Q: What does r2SCAN meta-GGA give for PdNiMg2 (P4/mmm, No. 123)?
A: The interband ε2 (3 eV) is 8.5 and the interband ε2 (5 eV) is 3.9.

Q: What does r2SCAN+U give for Mn4La3BaO12 (Im-3m, No. 229)?
A: The interband ε2 (0.5 eV) is 3.6, the interband ε2 (0.75 eV) is 2.9, the interband ε2 (1 eV) is 2.9, the interband ε2 (1.25 eV) is 3.3, the interband ε2 (1.5 eV) is 4.1 and the interband ε2 (2 eV) is 3.2.

Q: What does r2SCAN meta-GGA give for LuPd2Sn (Fm-3m)?
A: The interband ε2 (0.5 eV) is 32, the interband ε2 (0.75 eV) is 34, the interband ε2 (1 eV) is 22, the interband ε2 (1.25 eV) is 12, the interband ε2 (1.5 eV) is 22 and the interband ε2 (2 eV) is 16.

Task: estimate the r2SCAN meta-GGA result for Au6Ag6Ba (Immm, No. 71).
Answer: interband ε2 (3 eV) 5.0 and interband ε2 (5 eV) 5.2

Q: What does r2SCAN+rVV10 give for BiAg (P21/m, No. 11)?
A: The interband ε2 (3 eV) is 12 and the interband ε2 (5 eV) is 4.8.

Q: What does r2SCAN meta-GGA give for AuRh8La3 (R-3m, No. 166)?
A: The interband ε2 (3 eV) is 15 and the interband ε2 (5 eV) is 7.9.

Q: What does r2SCAN meta-GGA give for alpha-WP2?
A: The interband ε2 (3 eV) is 13 and the interband ε2 (5 eV) is 21.

Task: estimate the r2SCAN meta-GGA result for Hf2NiRu (P4/mmm).
Answer: interband ε2 (0.5 eV) 86, interband ε2 (0.75 eV) 45, interband ε2 (1 eV) 26, interband ε2 (1.25 eV) 21, interband ε2 (1.5 eV) 20 and interband ε2 (2 eV) 16

Task: estimate the r2SCAN meta-GGA result for Ti4SiP (P4/mcc).
Answer: interband ε2 (3 eV) 13 and interband ε2 (5 eV) 9.3

Task: estimate the r2SCAN meta-GGA result for AlZr2B2 (Cmmm, No. 65).
Answer: interband ε2 (0.5 eV) 35, interband ε2 (0.75 eV) 27, interband ε2 (1 eV) 25, interband ε2 (1.25 eV) 25, interband ε2 (1.5 eV) 22 and interband ε2 (2 eV) 17

Task: estimate the r2SCAN meta-GGA result for In2Pd3 (P63/mmc, No. 194).
Answer: interband ε2 (0.5 eV) 119, interband ε2 (0.75 eV) 53, interband ε2 (1 eV) 38, interband ε2 (1.25 eV) 41, interband ε2 (1.5 eV) 34 and interband ε2 (2 eV) 19

Q: What does r2SCAN meta-GGA give for Zn3Mg2Ba (Cmcm, No. 63)?
A: The interband ε2 (3 eV) is 8.1 and the interband ε2 (5 eV) is 2.7.

Q: What does r2SCAN meta-GGA give for Ga8Ni3Sr3 (Immm, No. 71)?
A: The interband ε2 (0.5 eV) is 51, the interband ε2 (0.75 eV) is 38, the interband ε2 (1 eV) is 37, the interband ε2 (1.25 eV) is 30, the interband ε2 (1.5 eV) is 24 and the interband ε2 (2 eV) is 20.

Q: What does r2SCAN meta-GGA give for Au2CuSr2 (Immm, No. 71)?
A: The interband ε2 (3 eV) is 5.2 and the interband ε2 (5 eV) is 3.3.

Q: What does r2SCAN meta-GGA give for TaTi3N (Pm-3m, No. 221)?
A: The interband ε2 (3 eV) is 18 and the interband ε2 (5 eV) is 8.0.

Task: estimate the r2SCAN meta-GGA result for In3Au4Y2 (P-3m1, No. 164).
Answer: interband ε2 (3 eV) 8.1 and interband ε2 (5 eV) 6.3

Q: What does r2SCAN meta-GGA give for GaMo2 (I4/mmm, No. 139)?
A: The interband ε2 (0.5 eV) is 9.6, the interband ε2 (0.75 eV) is 12, the interband ε2 (1 eV) is 15, the interband ε2 (1.25 eV) is 22, the interband ε2 (1.5 eV) is 23 and the interband ε2 (2 eV) is 25.

Q: What does r2SCAN meta-GGA give for GaCu2Ti3 (P4/mmm, No. 123)?
A: The interband ε2 (3 eV) is 12 and the interband ε2 (5 eV) is 9.6.

Q: What does r2SCAN meta-GGA give for Au6CuPt (P4/mmm, No. 123)?
A: The interband ε2 (3 eV) is 8.9 and the interband ε2 (5 eV) is 5.3.

Task: estimate the r2SCAN meta-GGA result for TiHf2Mg (P4/mmm, No. 123).
Answer: interband ε2 (0.5 eV) 41, interband ε2 (0.75 eV) 34, interband ε2 (1 eV) 34, interband ε2 (1.25 eV) 33, interband ε2 (1.5 eV) 48 and interband ε2 (2 eV) 23

Task: estimate the r2SCAN meta-GGA result for TaAg2LaBa2O8 (P4/mmm, No. 123).
Answer: interband ε2 (0.5 eV) 1.1, interband ε2 (0.75 eV) 0.15, interband ε2 (1 eV) 0.01, interband ε2 (1.25 eV) 0.22, interband ε2 (1.5 eV) 1.0 and interband ε2 (2 eV) 0.97

Task: estimate the r2SCAN meta-GGA result for Al5Ru6Mo (Immm, No. 71).
Answer: interband ε2 (0.5 eV) 58, interband ε2 (0.75 eV) 40, interband ε2 (1 eV) 32, interband ε2 (1.25 eV) 21, interband ε2 (1.5 eV) 15 and interband ε2 (2 eV) 18

Task: estimate the r2SCAN meta-GGA result for Mg2Ir3Ge (R-3m).
Answer: interband ε2 (0.5 eV) 89, interband ε2 (0.75 eV) 56, interband ε2 (1 eV) 39, interband ε2 (1.25 eV) 33, interband ε2 (1.5 eV) 31 and interband ε2 (2 eV) 25

Task: estimate the r2SCAN meta-GGA result for AlRhY (Pnma, No. 62).
Answer: interband ε2 (0.5 eV) 90, interband ε2 (0.75 eV) 60, interband ε2 (1 eV) 37, interband ε2 (1.25 eV) 31, interband ε2 (1.5 eV) 25 and interband ε2 (2 eV) 17

Task: estimate the r2SCAN meta-GGA result for Ag5Au7 (C2/m).
Answer: interband ε2 (3 eV) 6.0 and interband ε2 (5 eV) 4.4

Task: estimate the r2SCAN meta-GGA result for Al2IrBa (Cmcm, No. 63).
Answer: interband ε2 (3 eV) 7.2 and interband ε2 (5 eV) 4.9

Q: What does r2SCAN meta-GGA give for Zn2Mg6Y (P4/mmm, No. 123)?
A: The interband ε2 (3 eV) is 4.5 and the interband ε2 (5 eV) is 2.4.

Task: estimate the r2SCAN meta-GGA result for Ga2Pd8Ge (C2/m, No. 12).
Answer: interband ε2 (0.5 eV) 105, interband ε2 (0.75 eV) 42, interband ε2 (1 eV) 28, interband ε2 (1.25 eV) 25, interband ε2 (1.5 eV) 23 and interband ε2 (2 eV) 18

Q: What does r2SCAN meta-GGA give for AuAgSe2 (C2/m, No. 12)?
A: The interband ε2 (0.5 eV) is 0.00, the interband ε2 (0.75 eV) is 0.65, the interband ε2 (1 eV) is 9.4, the interband ε2 (1.25 eV) is 20, the interband ε2 (1.5 eV) is 28 and the interband ε2 (2 eV) is 17.

Q: What does r2SCAN meta-GGA give for ZnRu10Nb5B4 (P4/m, No. 83)?
A: The interband ε2 (0.5 eV) is 23, the interband ε2 (0.75 eV) is 13, the interband ε2 (1 eV) is 13, the interband ε2 (1.25 eV) is 20, the interband ε2 (1.5 eV) is 26 and the interband ε2 (2 eV) is 30.

Q: What does r2SCAN meta-GGA give for Ca4Sr2As3F2 (I4/mmm, No. 139)?
A: The interband ε2 (3 eV) is 6.5 and the interband ε2 (5 eV) is 7.6.

Q: What does r2SCAN meta-GGA give for Pt10Mg5Si16 (F-43m, No. 216)?
A: The interband ε2 (3 eV) is 21 and the interband ε2 (5 eV) is 10.